Simulation summary

With rev-vdW-DF2, we obtain for the band of the Si-O stretch of OH bonded to Si (mixed with the motion of the slab's own bonds; one mode per cell) on Si(111)–OH at 100% coverage of the Si atop sites (1.2 nm² cell) (remark: an idealized termination) a mean internuclear distance r of the bonds taking part in the stretch of 1.688 Å.

Calculations on the band of the Al-F stretch of F bonded to Al (mixed with the motion of the slab's own bonds; the higher in wavenumber of 2 such; one mode per cell) on fluorinated α-Al2O3(1-102), with 8.2 terminal F and 8.2 bridging F per nm² (1.2 nm² cell) with r²SCAN+rVV10 yield a mean internuclear distance r of the bonds taking part in the stretch of 1.625 Å and a k$_∥$ (Cartesian, interatomic, along the bond) of 31.3 eV/Å².

With r²SCAN+rVV10, we obtain for the band of the O-H stretch of hydrogen-bonded OH bonded to Si (the higher in wavenumber of 2 such; 2 modes per cell) at the reacting site after the step O-H* + SiMe3Cl → O-SiMe3* + HCl on amorphous SiO$_2$ with a surface OH density of 4.1 nm⁻² (1.5 nm² cell) (remark: one small patch, and a learned potential made the glass; the product may have lower forms) a mean internuclear distance r of the bonds taking part in the stretch of 0.972 Å, a k$_∥$ (Cartesian, interatomic, along the bond) of 44.6 eV/Å² and a H···O hydrogen bond distance of 1.90 Å.

With r²SCAN+rVV10, we obtain for the band of the C-H stretch of CH3 bonded to N (the highest in wavenumber of 3 such; one mode per cell) at the reacting site after the step Hf(NEtMe)4 → Hf(NEtMe)3* + NEtMe* on bare β-Si3N4(0001) (1.5 nm² cell) (remark: the product may have lower forms) a mean internuclear distance r of the bonds taking part in the stretch of 1.088 Å and a k$_∥$ (Cartesian, interatomic, along the bond) of 30.9 eV/Å².